a-Si3N4 with 4.3 NH2/nm² and 4.3 NH/nm², reaction N-H* + HfCl4 → N-HfCl3* + HCl at a full inhibitor layer of butanoic acid (bound by nPrCOOH + NH2* → C4H7O2* + NH3; 4.3 per nm²), less one molecule per cell,, in-plane cell area 1.16 nm², pressure of the gas 10 Pa by transition-state theory on ωB97M-V//r²SCAN+rVV10 (remark: not checked against measurements; its edge-sharing tetrahedra may be unusually reactive; one patch of a glass that a learned potential made; the slab has a lower form; with estimated vibrations) → Arrhenius activation energy of the surface reaction starting from the adsorbed state at 250 °C 1.79 eV, base-10 logarithm of the unimolecular rate constant from the adsorbed state in s⁻¹ at 250 °C -4.1, log10(k_−1/s⁻¹) for the reverse step at 250 °C 6.6, log10 of the fraction of impinging molecules that react at 250 °C -5.6